First-principles data

| formula | case | functional | remark | difference in vacancy-mediated diffusion activation energy from Zr self-diffusion, taken as barrier difference less vacancy binding energy [eV] |
|---|---|---|---|---|
| Zr-site Sn in amorphous Ru50Zr50 | site average | r²SCAN | this method missed its lab check; a learned potential made the glass; only 1 site gave a value; sites were chosen for an easy hop of the host's atom | -0.24 |
| Zr-site Pt in amorphous ZrB2 | site average | RPBE on r²SCAN geometries | not checked against measurements; a learned potential made the glass; some hops differ from the host atom's; some hops end in hardly any well; sites were chosen for an easy hop of the host's atom | -0.64 |